DFT results

Calculations on atomic N adsorbed on GaAs(100)-(2×2), ending in As-S pairs (0.78/nm² coverage) with ωB97M-V//r2SCAN+rVV10 (remark: not checked against measurements) yield an Ead (negative values indicate attraction to the surface) of -3.88 eV and an adsorption energy relative to ½ N2 of 1.12 eV. Calculations on iPrOH adsorbed on bare monoclinic HfO2(001) (intact molecule, surface coverage 0.95 nm^-2) with ωB97M-V//r2SCAN+rVV10 (remark: the surface is metastable, as it has a lower form; at best metastable, as a reacted form is lower in r2SCAN+rVV10; a bond of the surface opens) yield an Ead (negative values indicate attraction to the surface) of -2.33 eV. Calculations on Co(iPr-amd)2 adsorbed on Co/Si-terminated CoSi(100) precovered with 10.2 H per nm² (1.56 nm² cell, iPr-amd: N,N'-diisopropylacetamidinate) with RPBE//rev-vdW-DF2 (remark: the same calculation in rev-vdW-DF2 missed its lab check on clean surfaces; close to its periodic image, so may depend on the cell's size; may be bound too weakly, as this method favours another spin) yield an adsorption energy, with more negative values meaning stronger binding of 2.20 eV and an adsorption energy difference from the bare surface (positive if weaker) of 2.45 eV. With r2SCAN+rVV10//rev-vdW-DF2, we obtain for CH4 adsorbed on Ru/Si-terminated CsCl-type RuSi(110) precovered with 8.2 CH3 per nm² (A = 0.97 nm²) (remark: the same calculation in rev-vdW-DF2 missed its lab check on clean surfaces; the surface itself rearranges) an adsorption energy, with more negative values meaning stronger binding of -0.15 eV and an adsorption energy difference from the bare surface (positive if weaker) of 0.01 eV. With rev-vdW-DF2, we obtain for H2 adsorbed on Si-terminated MnP-type RhSi(011) (axes b < a < c) precovered with 15.2 H per nm² (1.58 nm² cell) (remark: this method missed its lab check on clean surfaces) an adsorption energy, with more negative values meaning stronger binding of -0.06 eV and an adsorption energy difference from the bare surface (positive if weaker) of -0.01 eV. Calculations on adsorbed H2 on Ru(10-15) bearing 1.8 preadsorbed 2,3-dimethylbutadiene (dmbd) molecules per nm² (1.69 nm² cell, dmbd: 2,3-dimethylbutadiene) with r2SCAN+rVV10//rev-vdW-DF2 (remark: the same calculation in rev-vdW-DF2 missed its lab check on clean surfaces; an adsorbed state may be short-lived; it may split as it lands) yield an adsorption energy, with more negative values meaning stronger binding of -0.71 eV. With RPBE//rev-vdW-DF2, we obtain for NO on Rh(111) with 1.3 hfac nm⁻² preadsorbed (1.57 nm² cell, hfac: hexafluoroacetylacetonate) (remark: the same calculation in rev-vdW-DF2 missed its lab check on clean surfaces) an adsorption energy, with more negative values meaning stronger binding of -1.91 eV. Calculations on RuO4/rutile SnO2(110), hydroxylated (terminal OH: 4.7 nm⁻², bridging OH: 4.7 nm⁻²) (intact molecule, surface coverage 0.78 nm^-2) with RPBE-D3//r2SCAN+rVV10 (remark: not checked against measurements; depends on the slab's thickness) yield an Ead (negative values indicate attraction to the surface) of -0.44 eV. Calculations on ZrCp(NMe2)3 adsorbed on bare In0.5Ga0.5As(110) (intact molecule, surface coverage 0.51 nm^-2) with RPBE-D3//r2SCAN+rVV10 (remark: the same calculation in r2SCAN+rVV10 missed its lab check; the alloy is an ordered stand-in) yield an Ead (negative values indicate attraction to the surface) of -1.21 eV. Calculations on HfCp(NMe2)3 adsorbed on α-cristobalite SiO2(101) with 4.9 F per nm² (intact molecule, surface coverage 0.61 nm^-2) with ωB97M-V//r2SCAN+rVV10 (remark: not checked against measurements) yield an Ead (negative values indicate attraction to the surface) of -0.69 eV. Calculations on atomic Cl on Ni2Si(100) (δ phase, axes b < a < c, Ni-terminated) precovered with 11.5 H per square nanometre (A = 1.05 nm²) with RPBE//rev-vdW-DF2 (remark: the same calculation in rev-vdW-DF2 missed its lab check on clean surfaces; the layer rearranges into a higher form than its reference, and a lower one may exist) yield an adsorption energy, with more negative values meaning stronger binding of -2.48 eV and an adsorption energy difference from the bare surface (positive if weaker) of 0.60 eV. With rev-vdW-DF2, we obtain for Ni(iPr-amd)2 adsorbed on Al/Ni-terminated NiAl(110) precovered with 2.4 CH3 per nm² (1.64 nm² cell, iPr-amd: N,N'-diisopropylacetamidinate) (remark: this method missed its lab check on clean surfaces) an adsorption energy, with more negative values meaning stronger binding of -2.44 eV.